Calculated properties

Crystal  Symmetry  Theory  B_0 [GPa]
Sr4Ni4Sn2Si3Ge3  No. 8  SevenNet-0 (machine-learned potential)  69
BaSrAgSbO6  I-4  DFT (r2SCAN)  119
CoAg2Cu3  No. 164  PET-OMat-S (machine-learned potential)  125
SnHgMg2S3Te  No. 44  PET-OMat-S (machine-learned potential)  42